Calculated properties

A neutral O vacancy in Al₄La₃O₁₂Sr [P4/mmm, #123] was studied in r2SCAN, where its vacancy-induced Δμ_tot equals -2.24 μB.